With rev-vdW-DF2, we obtain for Cp-to-CHCHCHCHCH conversion on Ru(10-11) (both species adsorbed) (remark: this method missed its lab check) an activation barrier from the adsorbed reactant of 0.56 eV. With r2SCAN+rVV10//rev-vdW-DF2, we obtain for the reaction CH3NH* → CH3N* + H* on Mo(321) (remark: the same calculation in rev-vdW-DF2 missed its lab check) an activation barrier from the adsorbed reactant of 0.98 eV.